## Cu (copper) in Fm-3m, substitutional Mn-S pair (both on Cu sites), 4.43 Å pair in a 108-site cell, parent sites 4.37 Å apart, 2 host atoms common to both first shells
r²SCAN results
remark: this method missed its lab check on indium's pairs in Cu and Ag
binding energy (positive for attraction): 0.007 eV

## Ru (ruthenium) in P6<sub>3</sub>/mmc, interstitial-substitutional H-S pair (S on the Ru site), supercell: 96 sites, separation: 2.17 Å, shared host neighbors: none, Ru neighbors of H: 3
PBEsol on rescaled r2SCAN geometries results
remark: not checked against measurements
binding energy (positive for attraction): -0.015 eV